DFT results

## wurtzite beryllium telluride, ε_biax = -0.75% in the (11-20) plane
DFT (PBEsol) results
strain energy: 1.274 meV per atom
mean in-plane stress σ∥ (positive = tensile): -1.050 GPa